{"compound": "BaCaZr2O6", "space_group": "Amm2", "system": "on the lattice of BaCaTi2O6", "method": "DFT-r2SCAN", "mean distance to the nearest neighbour [Å]": 2.059, "mean distance from the Zr site to its 6 nearest neighbours [Å]": 1.980}
{"compound": "calcium nitride chloride (Ca₂NCl)", "space_group": "R3̄m", "system": "+1.5% [11̄00]/[112̄0] shear strain", "method": "DFT-PBEsol", "mean distance to the nearest neighbour [Å]": 2.534, "shortest distance from Cl to its first shell of neighbours [Å]": 2.916, "longest distance from Cl to its first shell of neighbours [Å]": 2.932}
{"compound": "K2PdSe2", "space_group": "Cmc21", "system": "on the lattice of K2PdS2", "method": "DFT-r2SCAN", "mean distance to the nearest neighbour [Å]": 2.734, "mean distance from the Se site to its 2 nearest neighbours [Å]": 2.457}
{"compound": "β-SnS", "space_group": "Cmcm", "system": "+1.6% uniaxial strain along [010], other dimensions held", "method": "r²SCAN+rVV10", "mean distance to the nearest neighbour [Å]": 2.579, "shortest distance from Sn to its first shell of neighbours [Å]": 2.579, "longest distance from Sn to its first shell of neighbours [Å]": 2.894}
{"compound": "FeNbGe₂", "space_group": "Pmmn", "system": "spin spiral, turn angle 90°", "method": "DFT-PBEsol", "mean distance to the nearest neighbour [Å]": 2.541}
{"compound": "Ta₇Mo", "space_group": "R3̄m", "system": "under uniaxial strain of +3.6% in the [11̄00] direction, other dimensions fixed", "method": "DFT-r2SCAN", "mean distance to the nearest neighbour [Å]": 2.824, "shortest distance from Mo to its first shell of neighbours [Å]": 2.792, "longest distance from Mo to its first shell of neighbours [Å]": 2.931}
{"compound": "Nb₁₆CuPt", "space_group": "Cmmm", "system": "under biaxial strain of +2.4% in the (010) plane, other dimensions fixed", "method": "DFT-r2SCAN", "mean distance to the nearest neighbour [Å]": 2.820, "shortest distance from Pt to its first shell of neighbours [Å]": 2.851, "longest distance from Pt to its first shell of neighbours [Å]": 2.872}
{"compound": "BaIr2Ga5", "space_group": "Immm", "system": "+3% shear strain between [001] and [100]", "method": "DFT-r2SCAN", "mean distance to the nearest neighbour [Å]": 2.570, "shortest distance from Ba to its first shell of neighbours [Å]": 3.541, "longest distance from Ba to its first shell of neighbours [Å]": 4.285}